Calculated properties

According to r2SCAN+rVV10, AlGaZnTe₄ (I4̄, No. 82) has a slope of Eg versus pressure of -81.5 meV/GPa, a computed change in band gap per unit volumetric strain of 3.06 eV and a bulk modulus B of 37.6 GPa.
At the r2SCAN+rVV10 level, Ca2ZnSbP (P21/m) shows a minimum zinc–phosphorus bond distance d_min of 2.25 Å, a minimum zinc–antimony bond distance d_min of 2.61 Å and a minimum calcium–phosphorus bond distance d_min of 2.79 Å.
According to r²SCAN, Ag4Zn15Al (P4/mmm) has a width of the hyperbolic region of 0.00 eV and a mean imaginary part of the interband dielectric function from 800 to 2500 nm of 64.
At the r²SCAN level, Al₅Mn₂₄ (I4̄3m, No. 217) shows a n(Mn 3d) per atom summed over filled states of 5.7, a mean energy of the filled manganese 3d states measured from the Fermi level of -2.96 eV, a n(Al 3p) per atom summed over filled states of 2.8 and a mean energy of the filled aluminum 3p states measured from the Fermi level of -3.74 eV.
According to r2SCAN+rVV10, C₄H₆N₂O₆ (P1̄, No. 2) has a Bader partial charge averaged over C sites of 1.58 e, a Bader partial charge averaged over H sites of 0.60 e, a Bader partial charge averaged over O sites of -1.21 e and a Bader partial charge averaged over N sites of -1.34 e.
According to r²SCAN, AlCoFeSi (F4̄3m, No. 216) has a n(Fe 3d) per atom summed over filled states of 7.2, a mean energy of the filled iron 3d states measured from the Fermi level of -2.10 eV, a n(Co 3d) per atom summed over filled states of 8.1, a mean energy of the filled cobalt 3d states measured from the Fermi level of -2.50 eV, a n(Al 3p) per atom summed over filled states of 2.3 and a mean energy of the filled aluminum 3p states measured from the Fermi level of -5.43 eV.
According to r²SCAN, the 193Ir Mössbauer spectrum of Ir₁₂Ca₂P₇ (P3̄, No. 147) has a mean isomer shift δ with respect to metallic iridium of -0.88 mm/s.
At the r²SCAN level, Au₃Pd₄Cr₂ (C2/m, No. 12) shows a Bader partial charge averaged over Cr sites of 1.04 e, a Bader partial charge averaged over Pd sites of -0.23 e and a Bader partial charge averaged over Au sites of -0.39 e.
According to r²SCAN, V2RhIr (Amm2) has a vanadium 3d density of states at the Fermi energy per eV per vanadium atom of 0.55, a rhodium 4d density of states at the Fermi energy per eV per rhodium atom of 0.14 and an iridium 5d density of states at the Fermi energy per eV per iridium atom of 0.13.
According to r²SCAN, W₄TaZr (F4̄3m, No. 216) has a shear modulus of 102 GPa, a Young's modulus of 270 GPa, a Poisson coefficient of 0.32, a density of 15.6 g/cm³, a bulk modulus B of 248 GPa and an elastic anisotropy index Aᵁ of 0.10.
According to r2SCAN+U, CuCo₃P₄O₁₆ (Pm, No. 6) has a volume of 11.3 Å³ per atom.
According to r²SCAN, HfZr2NiCu2Al3 (Amm2) has a mean Bader basin volume V_Bader of Hf of 15.1 Å3, a mean Bader basin volume V_Bader of Zr of 14.8 Å3, a mean Bader basin volume V_Bader of Ni of 24.1 Å3, a mean Bader basin volume V_Bader of Cu of 22.1 Å3 and a mean Bader basin volume V_Bader of Al of 10.7 Å3.